At the PBEsol ΔSCF on r²SCAN+rVV10 geometries level, a C atom (bonded to 3 H and Si; one of 3 alike) of intact adsorbed SiMe3Cl on amorphous HfO2 with 6.7 F atoms/nm² (surface coverage 0.84 nm⁻²) (remark: not checked against measurements; one small patch, and a learned potential made the glass; the surface is metastable, as it has a lower form) shows a core-level shift (CLS) of C 1s relative to the C atom with 3 H and one Si as nearest neighbors in the free Me3SiCl molecule of 0.24 eV.
At the r²SCAN on r²SCAN+rVV10 geometries level, a surface O atom (bonded to H and Si, and to Cu of the adsorbate; level with the adsorbate-free surface's top heavy atom) beside the adsorbed product of the step O-H* + Cu(dmap)2 → O-Cu(dmap)* + Hdmap (dmap = 1-dimethylamino-2-propoxo) on α-cristobalite SiO2(101) slab with single (Q3) silanols at a coverage of 4.9 nm⁻² (surface coverage 0.61 nm⁻²) (remark: the product may have lower forms) shows an O Bader charge (ground state) of -1.47 e and a q_Bader(O) with the core hole (hole charge included) of -0.88 e.